First-principles data

[PBE] MnPtP (P-62m, hexagonal): density = 10.86 g/cm³, mean distance to the nearest neighbour = 2.375 Å, lattice constant a = 6.320 Å, lattice constant c = 3.728 Å, mean distance from the Pt site to its 4 nearest neighbours = 2.431 Å
[PBE] cubic GeTiO3 (remark: doubtful): electron effective mass = 0.29 m_e
[PET-OMat-S (machine-learned potential)] ordered Pd3Li3ZnSn0.5Ge0.5 (Fmm2, orthorhombic): volume = 14.9 Å³/atom
[PET-OMAD-S (machine-learned potential)] Mg7SeTe6 (R-3m, rhombohedral): lowest optical phonon at the zone centre (negative if imaginary) = 34.44 cm⁻¹
[MACE-MPA-0+D3(BJ) (machine-learned potential)] ordered K0.5Rb0.5AuO2 (Amm2, orthorhombic) (remark: doubtful: it relaxed to a cell whose proportions differ from the given one's by over 8%): formation energy = -0.92 eV/atom
[PBE+D3(BJ)] β-TiBr3 (P63/mcm), +3.6% biaxial strain in the (0001) plane: magnetic moment = 0.06 μB/atom
[r2SCAN] CdHgSe2 (P-4m2): volume = 29.3 Å³/atom
[PBE] Y3Si6N11 (P4bm, tetragonal), 4.5 GPa: volume = 11.8 Å³/atom